Calculated properties

At the r²SCAN level, Na3(CO3)Cl (R-3c) shows an electrons per atom (filled shells, C 2p) of 1.4, a band centre from the valence band top (filled shells, C 2p) of -5.67 eV, an electrons per atom (filled shells, O 2p) of 4.9, a band centre from the valence band top (filled shells, O 2p) of -2.80 eV, an electrons per atom (filled shells, Cl 3p) of 5.8 and a band centre from the valence band top (filled shells, Cl 3p) of -2.12 eV. At the r²SCAN level, AuRh2S4 (Fd-3m) shows an electrons per atom (filled shells, Au 5d) of 9.5, a band centre from the Fermi level (filled shells, Au 5d) of -4.05 eV, an electrons per atom (filled shells, Rh 4d) of 7.8, a band centre from the Fermi level (filled shells, Rh 4d) of -2.83 eV, an electrons per atom (filled shells, S 3p) of 4.4 and a band centre from the Fermi level (filled shells, S 3p) of -4.07 eV. At the r2SCAN+rVV10 level, Tl2SrCuCl5 (Cmc2_1) shows an electrons per atom (filled shells, Tl 6s) of 1.9, a band centre from the valence band top (filled shells, Tl 6s) of -4.38 eV, an electrons per atom (filled shells, Tl 6p) of 0.8, an electrons per atom (filled shells, Cu 3d) of 9.9, a band centre from the valence band top (filled shells, Cu 3d) of -0.62 eV and an electrons per atom (filled shells, Cl 3p) of 5.6. At the r2SCAN+rVV10 level, C20H30F6FeP (C2/m) shows an electrons per atom (filled shells, Fe 3d) of 6.6, a band centre from the valence band top (filled shells, Fe 3d) of -1.33 eV, an electrons per atom (filled shells, C 2p) of 3.0, a band centre from the valence band top (filled shells, C 2p) of -5.10 eV, an electrons per atom (filled shells, P 3p) of 0.8 and a band centre from the valence band top (filled shells, P 3p) of -8.42 eV. At the r²SCAN level, (NH4)3Ga2(PO4)3 (C2/c) shows an electrons per atom (filled shells, N 2p) of 4.2, a band centre from the valence band top (filled shells, N 2p) of -7.12 eV, an electrons per atom (filled shells, H 1s) of 0.5, a band centre from the valence band top (filled shells, H 1s) of -7.23 eV, an electrons per atom (filled shells, Ga 4s) of 0.5 and a band centre from the valence band top (filled shells, Ga 4s) of -7.39 eV. At the r²SCAN level, Ca2Pd3InGa4 (P-4m2) shows an electrons per atom (filled shells, Pd 4d) of 9.3, a band centre from the Fermi level (filled shells, Pd 4d) of -3.40 eV, an electrons per atom (filled shells, In 5s) of 1.0, a band centre from the Fermi level (filled shells, In 5s) of -6.27 eV, an electrons per atom (filled shells, In 5p) of 2.3 and a band centre from the Fermi level (filled shells, In 5p) of -3.54 eV. According to r2SCAN+rVV10, C18H22N4O6 (P-1) has an electrons per atom (filled shells, N 2p) of 3.9 and a band centre from the valence band top (filled shells, N 2p) of -4.79 eV. According to r²SCAN, Sr3In4Sn2 (C2/m) has an electrons per atom (filled shells, Sn 5p) of 3.4 and a band centre from the Fermi level (filled shells, Sn 5p) of -2.25 eV. According to r²SCAN, Sr2Pt3InGa4 (P-4m2) has an electrons per atom (filled shells, Pt 5d) of 9.1, a band centre from the Fermi level (filled shells, Pt 5d) of -3.38 eV, an electrons per atom (filled shells, In 5s) of 1.0, a band centre from the Fermi level (filled shells, In 5s) of -6.30 eV, an electrons per atom (filled shells, In 5p) of 2.3 and a band centre from the Fermi level (filled shells, In 5p) of -3.61 eV. According to r²SCAN, Cs2NiFe(CN)6 (Fm-3m) has an electrons per atom (filled shells, C 2p) of 2.5, a band centre from the valence band top (filled shells, C 2p) of -3.97 eV, an electrons per atom (filled shells, N 2p) of 3.8 and a band centre from the valence band top (filled shells, N 2p) of -3.93 eV. At the r²SCAN level, AuGeSi (Amm2) shows an electrons per atom (filled shells, Si 3p) of 2.8 and a band centre from the Fermi level (filled shells, Si 3p) of -4.13 eV. At the r²SCAN level, Sr2PdAg3Ga4 (P-4m2) shows an electrons per atom (filled shells, Pd 4d) of 9.4, a band centre from the Fermi level (filled shells, Pd 4d) of -3.15 eV, an electrons per atom (filled shells, Ag 4d) of 9.7, a band centre from the Fermi level (filled shells, Ag 4d) of -5.34 eV, an electrons per atom (filled shells, Ga 4s) of 1.4 and a band centre from the Fermi level (filled shells, Ga 4s) of -6.20 eV.